Relaxed structures from a DFT study of a Ga dangling bond (backed by two As and one O) near the interface of Al2O3 on cation-terminated In0.5Ga0.5As(001)

They can include metastable forms and reference structures, such as a clean host or a free molecule. Learned potentials proposed many of the starting structures, and made any amorphous part.

A reaction's end (Al58As48ClGa28H2In28O98, net moment 1 μB), relaxed in r2SCAN:
263
Lattice="11.849 0 0 0 11.7451 0 0.4268 0.5867 31.418" pbc="T T T"
In 6.539 5.63 0.026
In 0.465 0.116 0.067
Ga 9.103 3.138 0.108
O 7.881 10.601 0.141
Ga 2.669 3.314 0.243
In 11.445 6.604 0.279
In 6.14 0.071 0.465
Ga 2.914 9.177 0.869
Ga 8.984 9.281 0.852
As 4.394 4.748 1.51
As 7.658 1.819 1.662
As 10.267 4.716 1.663
As 7.544 7.473 1.742
As 1.691 1.67 1.825
As 1.559 7.47 1.833
As 10.557 10.788 1.883
As 4.432 10.636 2.01
In 0.063 3.223 3.116
In 5.934 3.28 3.072
Ga 9.033 0.374 3.222
Ga 3.124 6.088 3.184
Ga 8.894 6.082 3.239
In 6.012 8.967 3.278
In 0.093 9.124 3.309
Ga 3.019 0.356 3.393
As 1.71 4.639 4.619
As 7.652 10.545 4.611
As 4.477 1.807 4.706
As 10.325 1.845 4.708
As 7.534 4.637 4.685
As 4.351 7.596 4.727
As 10.308 7.582 4.659
As 1.698 10.553 4.785
In 6.053 0.253 6.111
Ga 3.057 3.223 6.144
In 0.115 6.137 6.084
Ga 8.975 9.083 6.116
In 11.904 0.316 6.156
Ga 8.937 3.236 6.17
In 5.992 6.142 6.165
Ga 3.04 9.085 6.215
As 7.603 1.734 7.621
As 1.691 1.762 7.611
As 4.398 4.673 7.629
As 10.348 4.701 7.58
As 1.657 7.601 7.621
As 7.605 7.638 7.598
As 4.436 10.567 7.609
As 10.318 10.551 7.599
Ga 8.995 6.168 9.037
Ga 3.056 0.281 9.062
Ga 8.97 0.271 9.074
In 6.003 3.202 9.09
In 11.928 3.231 9.067
Ga 3.027 6.135 9.064
In 6.007 9.092 9.082
In 11.898 9.076 9.074
As 10.338 1.752 10.526
As 1.665 4.7 10.55
As 7.643 4.699 10.498
As 4.405 7.583 10.507
As 1.663 10.557 10.502
As 7.601 10.558 10.544
As 4.406 1.735 10.555
As 10.334 7.59 10.565
Ga 3.01 9.044 11.918
In 6.047 0.309 12.03
In 11.946 0.297 11.993
Ga 3.025 3.217 11.985
Ga 8.99 3.242 11.983
In 6.046 6.152 11.968
Ga 8.936 9.055 11.988
In 11.938 6.139 12.07
As 4.375 10.502 13.329
As 4.478 4.641 13.405
As 10.286 10.561 13.389
As 1.643 1.807 13.477
As 7.634 1.836 13.474
As 10.346 4.651 13.537
As 1.699 7.64 13.502
As 7.574 7.617 13.5
Ga 3.057 11.988 14.749
Ga 3.172 6.135 14.838
Ga 8.986 0.306 14.87
In 5.933 9.136 14.898
In 11.867 9.133 14.89
In 5.976 3.203 15.017
Ga 8.932 6.102 14.964
In 11.853 3.156 15.106
As 2.015 4.468 16.241
As 1.636 10.656 16.239
As 4.569 1.376 16.307
As 10.234 7.703 16.346
As 7.395 10.818 16.262
As 4.463 7.555 16.413
As 10.385 1.499 16.543
As 7.681 4.54 16.514
Ga 8.687 9.204 17.451
Ga 3.157 2.74 17.636
Ga 2.856 9.017 17.551
In 6.456 6.45 17.76
Ga 8.87 2.738 18.015
In 0.502 0.399 18.092
Cl 10.617 5.769 18.206
O 1.48 7.861 18.208
In 1.316 5.781 18.258
In 6.09 12.085 18.319
O 7.378 8.185 18.378
O 1.65 2.11 18.625
O 7.831 1.423 18.943
O 4.34 3.34 18.954
O 2.972 10.034 19.039
H 9.534 3.54 19.142
O 8.736 10.18 19.126
O 3.308 6.007 19.536
O 4.366 0.725 19.627
O 5.791 10.293 19.711
Al 4.59 4.843 19.788
O 6.035 5.885 19.766
Al 0.988 8.437 19.77
Al 7.244 9.299 19.767
O 0.913 4.612 19.945
O 11.303 9.247 19.858
O 11.685 11.695 20.001
Al 10.156 10.657 20.143
Al 4.071 10.789 20.145
Al 1.228 2.909 20.152
Al 4.436 2.251 20.611
Al 8.042 1.478 20.759
O 11.508 2.49 20.832
O 12.001 7.115 20.757
O 6.321 2.232 20.917
O 2.352 8.369 20.925
Al 3.161 6.855 21.05
O 9.61 0.521 21.119
O 2.677 2.886 21.155
O 7.227 8.217 21.206
O 4.792 4.059 21.377
Al 0.549 5.553 21.359
Al 6.246 6.714 21.352
O 8.607 3.108 21.526
Al 10.935 8.427 21.487
O 9.534 9.667 21.529
Al 11.449 0.833 21.644
O 3.247 10.653 21.819
Al 10.34 3.3 21.943
Al 6.781 3.693 21.934
O 7.38 11.928 21.932
O 4.619 6.946 21.994
O 2.236 5.699 22.085
O 4.366 1.216 22.207
O 10.977 4.947 22.231
O 1.275 0.924 22.404
O 6.98 5.45 22.359
Al 2.195 9.298 22.45
Al 3.135 4.072 22.47
O 9.855 7.436 22.519
O 0.364 9.158 22.531
Al 6.036 1.088 22.64
Al 8.44 8.601 22.558
Al 9.01 11.467 22.812
Al 2.918 12.136 22.826
O 10.883 11.481 23.079
O 11.046 2.354 23.268
O 6.566 2.705 23.383
Al 10.286 6.048 23.502
O 1.621 3.766 23.605
O 2.902 8.115 23.619
O 4.208 4.74 23.725
O 8.528 9.989 23.747
Al 1.065 2.073 23.801
Al 3.803 6.548 23.816
O 7.584 7.702 23.876
Al 11.865 10.294 23.869
O 8.864 1.17 23.953
Al 7.283 5.995 24.061
O 1.844 10.363 24.098
O 8.968 5.19 24.255
O 6.204 0.463 24.398
O 2.825 1.325 24.363
O 11.772 6.378 24.433
Al 7.369 1.776 24.625
Al 1.197 5.115 24.739
O 5.282 6.798 24.752
Al 10.338 1.672 24.896
Al 8.173 8.944 25.15
Al 2.431 8.984 25.094
O 12.116 1.437 25.238
O 11.044 9.57 25.249
Al 5.07 4.659 25.27
O 6.827 4.792 25.272
O 2.647 5.944 25.257
O 6.357 9.545 25.429
O 9.488 7.575 25.57
Al 8.561 4.142 25.723
Al 11.422 7.786 25.714
O 10.259 3.356 25.787
Al 3.713 1.473 25.894
Al 5.408 8.149 25.909
Al 6.091 11.229 25.872
O 4.654 3.031 25.989
O 7.851 2.524 26.092
O 1.267 8.317 26.211
O 3.745 8.752 26.226
O 9.765 0.497 26.282
O 1.051 4.304 26.316
O 4.586 11.811 26.552
O 8.604 9.7 26.735
Al 10.297 10.509 26.717
Al 0.758 1.047 26.853
O 4.548 5.362 26.927
Al 2.638 5.105 27.032
O 2.411 1.494 27.133
Al 11.434 3.663 27.098
O 11.162 6.569 27.053
Al 9.397 6.65 27.07
O 6.591 7.466 27.094
O 12.112 11.174 27.077
O 6.96 12.053 27.222
O 8.753 5.036 27.27
Al 8.478 1.27 27.379
Al 2.615 8.098 27.603
Al 4.875 3.663 27.757
O 11.564 2.068 27.878
O 1.935 6.454 27.988
Al 5.617 6.33 28.144
Al 7.641 8.826 28.065
O 3.118 3.811 28.222
O 10.835 9.446 28.223
O 4.18 7.561 28.419
Al 5.427 12.108 28.369
O 4.928 2.093 28.492
O 6.291 4.609 28.486
Al 12.125 6.205 28.454
O 8.879 7.455 28.485
O 6.073 9.705 28.466
O 8.832 2.657 28.556
Al 12.221 10.414 28.634
Al 8.037 4.212 28.732
O 11.762 4.495 28.693
O 1.969 9.522 28.697
Al 3.094 1.953 28.77
O 9.245 12.037 28.826
Al 10.558 1.416 29.234
O 3.721 11.899 29.155
Al 5.2 8.562 29.448
Al 10.007 8.469 29.476
O 8.449 9.49 29.549
O 11.445 7.178 29.687
O 11.753 11.774 29.728
O 6.198 7.113 29.756
Al 3.031 10.471 29.772
Al 8.08 11.151 29.799
O 6.527 12.026 29.843
O 1.73 2.132 29.925
Al 0.646 3.537 30.028
O 8.339 4.748 30.443
O 10.901 2.678 30.579
O 4.183 9.378 30.598
H 4.136 3.255 30.692
O 1.496 4.655 31.073
O 10.478 8.813 31.192
O 2.137 10.777 31.254

A reaction's end (Al58As48ClGa28H2In28O98, net moment 1 μB), relaxed in r2SCAN:
263
Lattice="11.849 0 0 0 11.7451 0 0.4268 0.5867 31.418" pbc="T T T"
In 6.555 5.623 0.027
In 0.479 0.111 0.064
Ga 9.121 3.133 0.11
O 7.895 10.595 0.136
Ga 2.68 3.316 0.241
In 11.46 6.605 0.282
In 6.155 0.07 0.455
Ga 2.932 9.178 0.87
Ga 8.999 9.28 0.851
As 4.397 4.757 1.51
As 7.664 1.822 1.661
As 10.275 4.722 1.666
As 7.551 7.48 1.741
As 1.695 1.679 1.825
As 1.567 7.48 1.838
As 10.564 10.794 1.885
As 4.443 10.65 2.008
In 0.071 3.235 3.119
In 5.936 3.286 3.07
Ga 9.039 0.383 3.222
Ga 3.127 6.098 3.189
Ga 8.902 6.096 3.239
In 6.022 8.981 3.277
In 0.099 9.133 3.314
Ga 3.025 0.371 3.391
As 1.705 4.659 4.63
As 7.651 10.565 4.619
As 4.474 1.826 4.713
As 10.323 1.865 4.706
As 7.529 4.659 4.676
As 4.351 7.618 4.723
As 10.309 7.599 4.67
As 1.701 10.574 4.782
In 6.052 0.275 6.121
In 11.906 0.34 6.15
In 0.11 6.155 6.105
Ga 8.974 9.106 6.125
Ga 3.053 3.247 6.153
Ga 8.93 3.265 6.159
In 5.991 6.166 6.16
Ga 3.043 9.112 6.212
As 1.68 1.788 7.618
As 7.596 1.781 7.618
As 4.394 4.71 7.631
As 10.323 4.723 7.593
As 1.662 7.638 7.623
As 7.592 7.664 7.604
As 4.426 10.594 7.619
As 10.318 10.588 7.599
Ga 3.045 0.313 9.072
Ga 8.971 0.328 9.06
In 5.997 3.246 9.095
In 11.902 3.246 9.072
Ga 3.032 6.18 9.071
Ga 8.973 6.199 9.051
In 5.994 9.117 9.093
In 11.906 9.119 9.071
As 7.608 4.745 10.535
As 1.631 4.752 10.517
As 4.399 7.623 10.546
As 10.329 7.634 10.544
As 1.649 10.601 10.526
As 7.593 10.626 10.51
As 4.389 1.786 10.553
As 10.329 1.773 10.562
Ga 2.976 3.275 11.946
Ga 2.992 9.091 11.949
Ga 8.95 9.146 11.926
In 6.04 0.357 12.013
Ga 8.978 3.293 11.998
In 6.02 6.191 12.047
In 11.929 0.313 12.051
In 11.929 6.191 12.06
As 4.371 10.57 13.334
As 4.343 4.706 13.42
As 10.301 10.528 13.443
As 1.624 1.885 13.473
As 7.64 1.85 13.483
As 10.347 4.712 13.538
As 1.647 7.698 13.528
As 7.618 7.745 13.451
Ga 3.047 0.333 14.732
Ga 9.001 0.303 14.873
In 5.864 3.172 14.904
Ga 3.015 6.159 14.916
Ga 9.05 6.321 14.907
In 5.958 9.207 14.875
In 11.794 9.066 15.033
In 11.904 3.28 15.125
As 7.33 5.037 16.056
As 1.599 10.745 16.195
As 4.485 1.483 16.338
As 4.443 7.641 16.346
As 7.453 10.795 16.302
As 10.453 1.512 16.479
As 1.76 4.747 16.504
As 10.384 7.523 16.648
H 7.393 2.71 16.918
Ga 2.84 9.078 17.391
Ga 8.754 9.156 17.505
Ga 3.074 2.935 17.633
Ga 8.655 2.428 17.801
In 6.312 6.576 17.83
In 0.478 0.463 18.065
O 1.506 7.99 18.156
In 6.076 0.353 18.314
In 0.419 6.182 18.317
O 7.379 8.215 18.41
O 1.642 2.132 18.592
Cl 9.406 4.334 18.734
O 4.364 3.319 18.944
O 7.912 1.245 19.047
O 2.805 10.018 19.094
O 8.785 10.163 19.148
O 3.44 6.023 19.506
O 4.333 0.686 19.604
Al 1.369 8.957 19.605
O 5.738 10.243 19.704
O 0.806 4.633 19.777
Al 4.63 4.821 19.788
O 6.113 5.832 19.784
Al 7.255 9.318 19.799
O 11.528 9.336 19.867
O 11.684 11.767 19.98
Al 1.189 2.957 20.084
Al 10.224 10.641 20.159
Al 4.043 10.771 20.155
O 11.811 6.951 20.476
Al 4.412 2.229 20.586
Al 8.058 1.416 20.822
O 11.504 2.498 20.823
O 6.317 2.168 20.912
Al 3.156 6.8 20.994
O 2.302 8.297 20.957
O 2.644 2.915 21.1
O 9.63 0.466 21.183
O 7.239 8.205 21.215
Al 0.512 5.511 21.257
O 4.808 4.007 21.374
Al 6.253 6.699 21.366
Al 11.036 8.332 21.358
O 9.626 9.536 21.443
O 8.604 3.051 21.547
Al 11.46 0.849 21.676
O 3.219 10.597 21.809
Al 10.337 3.279 21.943
Al 6.764 3.658 21.917
O 2.181 5.655 21.999
O 4.605 6.918 21.992
O 7.382 11.882 21.974
O 4.342 1.169 22.18
O 11.016 4.897 22.244
O 1.294 0.91 22.403
Al 3.117 4.065 22.442
O 6.981 5.415 22.357
O 9.934 7.375 22.488
Al 8.534 8.537 22.52
O 0.377 9.028 22.545
Al 2.193 9.224 22.48
Al 6.018 1.06 22.636
Al 2.911 12.082 22.836
Al 9.031 11.462 22.856
O 10.913 11.429 23.089
O 11.054 2.292 23.246
O 6.551 2.674 23.374
Al 10.33 6.01 23.499
O 1.65 3.733 23.613
O 2.925 8.08 23.644
O 4.206 4.732 23.699
O 8.596 9.935 23.706
Al 1.095 2.045 23.807
Al 3.848 6.539 23.802
O 7.637 7.661 23.846
Al 11.854 10.198 23.847
O 8.868 1.15 23.979
Al 7.331 5.956 24.043
O 1.838 10.313 24.084
O 9.001 5.148 24.243
O 2.843 1.27 24.371
O 6.195 12.189 24.402
O 11.799 6.342 24.453
Al 7.359 1.761 24.626
Al 1.228 5.087 24.74
O 5.311 6.778 24.752
Al 10.358 1.65 24.905
Al 8.208 8.906 25.122
Al 2.447 8.958 25.11
O 12.136 1.443 25.248
Al 5.08 4.651 25.251
O 6.845 4.766 25.255
O 2.677 5.916 25.262
O 11.06 9.524 25.261
O 6.386 9.518 25.405
O 9.505 7.535 25.569
Al 8.579 4.117 25.72
Al 11.443 7.745 25.72
O 10.275 3.332 25.787
Al 3.736 1.448 25.897
Al 5.431 8.13 25.906
Al 6.109 11.197 25.871
O 4.667 3.016 25.974
O 7.862 2.502 26.093
O 1.287 8.289 26.225
O 3.768 8.736 26.234
O 1.074 4.284 26.32
O 9.79 12.218 26.285
O 4.606 11.783 26.559
O 8.623 9.673 26.714
Al 10.319 10.481 26.714
Al 0.778 1.03 26.856
O 4.574 5.345 26.923
Al 2.659 5.088 27.031
O 2.433 1.476 27.135
Al 11.455 3.644 27.096
O 11.177 6.546 27.067
Al 9.412 6.626 27.074
O 6.606 7.449 27.096
O 12.136 11.154 27.072
O 6.981 12.026 27.215
O 8.767 5.013 27.267
Al 8.496 1.247 27.375
Al 2.634 8.077 27.614
Al 4.898 3.646 27.744
O 11.583 2.051 27.881
O 1.954 6.432 27.997
Al 5.634 6.312 28.145
Al 7.658 8.81 28.052
O 3.144 3.794 28.22
O 10.85 9.435 28.227
O 4.196 7.541 28.428
Al 5.443 12.086 28.362
O 4.951 2.075 28.477
O 6.31 4.591 28.488
Al 12.144 6.186 28.465
O 8.895 7.439 28.485
O 6.085 9.691 28.454
O 8.855 2.637 28.556
Al 0.388 10.403 28.636
Al 8.055 4.192 28.732
O 11.775 4.476 28.694
O 1.986 9.507 28.703
Al 3.116 1.942 28.768
O 9.261 12.02 28.825
Al 10.567 1.408 29.233
O 3.74 11.889 29.159
Al 5.218 8.55 29.448
Al 10.019 8.457 29.475
O 8.459 9.476 29.54
O 11.462 7.168 29.691
O 11.768 11.764 29.727
O 6.218 7.101 29.756
Al 3.048 10.461 29.773
Al 8.094 11.137 29.794
O 6.542 12.011 29.836
O 1.751 2.123 29.926
Al 0.661 3.523 30.028
O 8.356 4.736 30.442
O 10.916 2.667 30.583
O 4.203 9.371 30.6
H 4.153 3.254 30.697
O 1.508 4.652 31.065
O 10.488 8.809 31.191
O 2.154 10.774 31.254

A reaction's end (Al58As48ClGa28H2In28O98, net moment 1 μB), relaxed in r2SCAN:
263
Lattice="11.849 0 0 0 11.7451 0 0.4268 0.5867 31.418" pbc="T T T"
In 6.544 5.627 0.024
In 0.472 0.116 0.061
Ga 9.112 3.135 0.104
O 7.891 10.598 0.129
Ga 2.674 3.312 0.241
In 11.445 6.609 0.276
In 6.148 0.067 0.454
Ga 2.926 9.178 0.866
Ga 8.989 9.28 0.851
As 4.398 4.745 1.516
As 7.665 1.815 1.661
As 10.274 4.715 1.665
As 7.551 7.472 1.748
As 1.695 1.671 1.827
As 1.565 7.473 1.833
As 10.563 10.784 1.887
As 4.443 10.638 2.011
In 0.069 3.224 3.124
In 5.941 3.274 3.078
Ga 9.038 0.371 3.227
Ga 3.124 6.088 3.191
Ga 8.902 6.08 3.246
In 6.019 8.969 3.286
In 0.1 9.121 3.319
Ga 3.024 0.356 3.396
As 1.71 4.642 4.636
As 7.656 10.546 4.627
As 4.48 1.806 4.72
As 10.328 1.845 4.716
As 7.539 4.636 4.693
As 4.354 7.598 4.734
As 10.315 7.578 4.677
As 1.705 10.554 4.794
In 6.055 0.251 6.133
In 0.115 6.133 6.118
Ga 8.978 9.081 6.133
In 11.908 0.317 6.165
Ga 3.059 3.225 6.16
Ga 8.94 3.235 6.183
In 5.996 6.142 6.172
Ga 3.046 9.088 6.229
As 7.608 1.736 7.643
As 1.69 1.763 7.629
As 4.402 4.679 7.645
As 10.34 4.694 7.614
As 1.669 7.606 7.645
As 7.602 7.635 7.617
As 4.438 10.565 7.638
As 10.325 10.552 7.614
Ga 3.053 0.286 9.085
Ga 8.977 0.269 9.095
In 6.008 3.212 9.107
In 11.925 3.219 9.098
Ga 3.043 6.144 9.094
Ga 8.983 6.168 9.07
In 6.007 9.084 9.114
In 11.908 9.083 9.095
As 7.621 4.709 10.547
As 1.663 10.565 10.538
As 4.407 1.748 10.571
As 10.342 1.732 10.569
As 1.66 4.713 10.56
As 4.418 7.582 10.568
As 10.338 7.595 10.578
As 7.614 10.55 10.567
In 6.048 0.307 12.03
Ga 3.024 3.24 11.991
Ga 8.99 3.245 12.003
Ga 3.006 9.054 11.961
Ga 8.955 9.055 12.019
In 11.937 0.271 12.059
In 6.042 6.151 12.072
In 11.94 6.154 12.09
As 4.395 10.511 13.358
As 1.654 1.828 13.48
As 7.63 1.827 13.485
As 10.359 4.648 13.548
As 4.396 4.672 13.483
As 1.669 7.665 13.544
As 10.308 10.509 13.476
As 7.644 7.607 13.566
Ga 3.073 0.281 14.741
Ga 8.982 0.302 14.883
Ga 3.05 6.146 14.942
In 5.973 9.136 14.907
In 5.951 3.198 14.989
Ga 9.024 6.1 15.045
In 11.803 9.026 15.036
In 11.933 3.224 15.109
As 1.619 10.704 16.201
As 4.489 1.479 16.33
As 7.457 10.773 16.298
As 4.495 7.565 16.405
As 10.417 1.543 16.51
As 7.637 4.561 16.484
As 1.762 4.724 16.489
As 10.396 7.48 16.645
Ga 2.882 9.053 17.427
Ga 8.761 9.13 17.497
Ga 3.068 2.926 17.624
In 6.444 6.444 17.803
Ga 8.805 2.707 17.946
In 0.49 0.448 18.06
O 1.521 7.986 18.16
In 6.039 0.353 18.278
In 0.452 6.19 18.298
O 7.354 8.2 18.363
O 1.622 2.145 18.586
O 7.834 1.413 18.923
O 4.343 3.339 18.938
H 9.204 4.371 19.049
O 2.776 10.03 19.096
O 8.753 10.166 19.134
O 3.371 6.03 19.524
O 4.315 0.701 19.606
Cl 9.339 5.656 19.552
Al 1.341 8.924 19.624
O 5.709 10.245 19.67
O 0.744 4.658 19.777
Al 4.582 4.848 19.783
O 6.063 5.847 19.787
Al 7.218 9.308 19.752
O 11.496 9.349 19.827
O 11.68 11.777 19.975
Al 1.166 2.984 20.071
Al 10.205 10.658 20.131
Al 4.02 10.784 20.148
O 11.944 7.046 20.523
Al 4.393 2.255 20.57
Al 8.031 1.461 20.748
O 11.47 2.526 20.798
O 6.301 2.206 20.885
Al 3.145 6.83 21.01
O 2.352 8.355 20.968
O 9.598 0.498 21.119
O 2.618 2.953 21.086
O 7.231 8.222 21.188
Al 0.523 5.55 21.268
O 4.784 4.029 21.368
Al 6.239 6.719 21.355
Al 11.044 8.378 21.36
O 9.624 9.576 21.439
O 8.602 3.097 21.469
Al 11.443 0.873 21.645
O 3.226 10.646 21.817
Al 10.327 3.318 21.939
Al 6.735 3.694 21.893
O 7.364 11.919 21.92
O 2.183 5.678 22.02
O 4.6 6.939 21.998
O 4.331 1.232 22.175
O 11.028 4.929 22.253
O 6.966 5.439 22.349
O 1.277 0.944 22.387
Al 3.111 4.085 22.443
O 9.938 7.409 22.47
Al 8.524 8.565 22.496
O 0.385 9.093 22.524
Al 2.204 9.271 22.487
Al 6.012 1.095 22.607
Al 9.009 11.488 22.808
Al 2.905 12.134 22.819
O 10.89 11.462 23.05
O 11.039 2.326 23.234
O 6.561 2.702 23.346
Al 10.324 6.047 23.495
O 1.64 3.756 23.611
O 4.201 4.752 23.7
O 2.922 8.113 23.651
O 8.571 9.968 23.68
Al 1.075 2.073 23.795
Al 3.839 6.563 23.802
O 7.635 7.685 23.825
Al 11.847 10.248 23.832
O 8.858 1.172 23.944
Al 7.319 5.982 24.032
O 1.829 10.346 24.092
O 8.995 5.174 24.228
O 6.191 0.468 24.374
O 2.828 1.304 24.36
O 11.796 6.378 24.447
Al 7.355 1.784 24.601
Al 1.219 5.114 24.732
O 5.307 6.802 24.748
Al 10.341 1.669 24.887
Al 8.198 8.935 25.1
Al 2.436 8.99 25.114
O 12.119 1.448 25.229
Al 5.076 4.67 25.248
O 6.841 4.788 25.245
O 11.051 9.556 25.239
O 2.668 5.941 25.259
O 6.377 9.54 25.393
O 9.5 7.559 25.552
Al 8.572 4.138 25.706
Al 11.437 7.775 25.712
O 10.268 3.351 25.774
Al 6.1 11.224 25.848
Al 3.726 1.471 25.884
Al 5.422 8.154 25.902
O 4.664 3.033 25.966
O 7.857 2.52 26.07
O 1.276 8.317 26.226
O 3.759 8.758 26.236
O 9.774 0.492 26.265
O 1.063 4.304 26.311
O 4.596 11.803 26.538
O 8.615 9.693 26.698
Al 10.308 10.502 26.7
Al 0.767 1.046 26.839
O 4.566 5.361 26.917
Al 2.651 5.105 27.024
O 2.422 1.492 27.122
Al 11.445 3.662 27.087
Al 9.404 6.647 27.057
O 11.168 6.568 27.055
O 6.596 7.47 27.09
O 12.122 11.173 27.064
O 6.971 12.045 27.2
O 8.76 5.032 27.255
Al 8.485 1.267 27.36
Al 2.627 8.093 27.611
Al 4.89 3.661 27.738
O 11.574 2.066 27.867
O 1.945 6.448 27.99
Al 7.65 8.83 28.038
Al 5.627 6.329 28.139
O 3.135 3.807 28.211
O 10.842 9.447 28.213
O 4.189 7.555 28.425
O 6.076 9.708 28.447
Al 5.438 12.098 28.352
O 4.941 2.087 28.467
O 8.841 2.654 28.538
O 6.303 4.607 28.48
Al 12.134 6.201 28.453
O 8.886 7.456 28.469
Al 12.23 10.415 28.623
Al 8.048 4.21 28.722
O 11.768 4.49 28.686
O 1.978 9.522 28.699
Al 3.107 1.952 28.757
O 9.254 12.037 28.811
O 3.733 11.899 29.146
Al 10.566 1.416 29.222
Al 5.214 8.564 29.442
Al 10.011 8.469 29.463
O 8.454 9.493 29.525
O 11.453 7.18 29.683
O 11.761 11.773 29.72
O 6.211 7.113 29.754
Al 3.042 10.474 29.769
Al 8.092 11.153 29.787
O 6.538 12.026 29.83
O 1.742 2.13 29.916
Al 0.655 3.532 30.019
O 8.35 4.744 30.436
O 10.908 2.675 30.571
O 4.198 9.383 30.594
H 4.145 3.254 30.691
O 1.503 4.651 31.066
O 10.473 8.812 31.184
O 2.152 10.783 31.253
